First-principles data

TeSe(010) (space group #1) by r2SCAN+rVV10 => surface formation energy 0.22 J/m2
In3Li2Ge3(10-13) (space group #185) by DFT-PBEsol => surface formation energy 0.65 J/m2
IrOs3LaSb12(13-41) (space group #148) by DFT-r2SCAN => surface formation energy 1.25 J/m2
La2In2BiSb3 (space group Pm), (110) surface by r2SCAN+rVV10 => surface formation energy 0.78 J/m2
strontianite (SrCO3), (101)-oriented surface by DFT-r2SCAN => surface formation energy 0.53 J/m2
GeSbTe3 (space group R3m), (0001) surface by r2SCAN+rVV10 => surface formation energy 0.19 J/m2
KGaSnSi4P2 (space group P3m1), (0001) surface by r2SCAN+rVV10 => surface formation energy 0.61 J/m2
Ti2BaO5(001) (space group #63) by DFT-r2SCAN => surface formation energy 0.75 J/m2